Computed values

CsKAuBi (Ama2) by PBEsol -> mean atomic volume 38.8 Å³ per atom
La2W4SiGe3C2 (I4mm) by HISS -> density of states within about 0.4 eV of the Fermi energy 0.260 states/eV per atom
In2Al2P3Sb (Cm) by PBEsol -> E_form -0.28 eV/atom
Sc3Al2AgSe8 (R3m) by PET-MAD-S 1.6 (machine-learned potential) -> E_form -1.39 eV/atom
Bi4S3OCl4 (P3m1) by LDA -> theoretical Eg (direct) 1.720 eV
CuAl2-type Ta2Ni, -1% biaxial strain parallel to (100) by SevenNet-l3i5 (machine-learned potential) -> total energy per atom referenced to zero strain 1.966 meV per atom, average in-plane stress (σxx + σyy)/2 (tensile > 0) -2.026 GPa
Sr4Ag2N (I4/mmm) by PET-OMat-S (machine-learned potential) -> lowest zone-center optical phonon frequency (negative if imaginary) 52.67 cm⁻¹
LiAg2Al3Te6 (P31m) by vdW-DF3-opt1 -> mean atomic volume 26.6 Å³ per atom